DFT results

* MgZnSe2 (magnesium zinc selenide) (space group Pmn21, no. 31): r2SCAN meta-GGA calculated widest gap near the Fermi level 2.489 eV, calculated gap between filled and empty levels 2.489 eV